First-principles data

## Ca4Mn3SnO12 in P21/m
r2SCAN+U results
remark: the magnetic order is undecided
magnetic moment per atom: 0.30 Bohr magnetons per atom

## orthorhombic Ba$_2$TlO in Cmme
PBE results
magnetic moment per atom: 0.00 Bohr magnetons per atom

## NaZrSiN3 in Cmcm
PBE results
magnetic moment per atom: 0.00 Bohr magnetons per atom

## Pt3Al3Si4 in Im-3m
PBE results
magnetic moment per atom: 0.00 Bohr magnetons per atom